formula  space group  case  theory  remark  result
reaction RuCp(CO)2* → RuCp(CO)* + CO* on Ru(0001)  -  -  harmonic transition-state theory on r2SCAN+rVV10//rev-vdW-DF2  the same calculation in rev-vdW-DF2 missed its lab check on barriers  200 °C forward rate constant, log10(k/s⁻¹) 9.5; 300 °C forward rate constant, log10(k/s⁻¹) 10.1; 400 °C forward rate constant, log10(k/s⁻¹) 10.6; log10 of the reverse rate coefficient in s⁻¹ per surface site at 300 °C, for unit coverages of the reacting species 8.6
GaInO₄Zn  R3m, No. 160  substitutional Cd on the Ga site (CdGa)  HSE06  the host's gap may be too narrow; not checked against measurements  acceptor ionization energy (0/-1) 0.83 eV; charge-state transition level (0/-1) under the CBM 2.20 eV